Simulation summary

rev-vdW-DF2 run on the reaction Ru(Me-amd)2(CO)2* → Ru(Me-amd)2(CO)* + CO* on Ru(0001) precovered with 1.3 Me-amd per nm², 1.59 nm² cell, Me-amd: N,N'-dimethylacetamidinate (remark: the search may have missed a lower arrangement of the layer) finished: ruthenium-carbon distance in the activated complex (bond being broken) = 2.65 angstrom, imaginary frequency of the transition state (magnitude, rigid slab) = 170 cm^-1, transition-state net Bader charge of the adsorbate = -1.27 e, ZPE difference between transition state and initial state = -0.04 eV